vacancy of O at the head-to-tail 90° domain wall on (011) in polar orthorhombic (Pca21) Hf0.5Zr0.5O2, a twin that exchanges b and c, by the operation (a,c,b), cations ordered in planes that alternate along a, charge 0, defect at (0.25, 0.75, 0.75) of the non-polar parent's cell, 3-fold O site, one defect per 75 Å² of wall | LDA on r²SCAN+rVV10 geometries (remark: not checked against measurements) | magnitude of ΔE between the domains on either side of the wall 0.002 eV
N substituting for O at the 180° domain wall on (010) in ferroelectric orthorhombic (Pca2_1) HfO2, with the tetragonal pattern kept and the polar layers in register, at -2% biaxial strain across the polar axis, charge -1, defect at (0.25, 0.75, 0.25) of the non-polar parent's cell, 3-fold O site, one defect per 52 Å² of wall | LDA on r²SCAN+rVV10 geometries (remark: not checked against measurements; uncorrected for its images' field, which can attract the wall) | magnitude of ΔE between the domains on either side of the wall 0.004 eV
Ce substituting for Hf at the 180° domain wall on (010) in ferroelectric orthorhombic (Pca2_1) Hf0.5Zr0.5O2, same tetragonal pattern in both domains, no polar-layer offset, cation species alternating by plane along [001], defect charge 0, site (0, 0, 0) of the nonpolar parent cell, wall area per defect 53 Å² | r²SCAN+rVV10 (remark: not checked against measurements) | magnitude of ΔE between the domains on either side of the wall 0.000 eV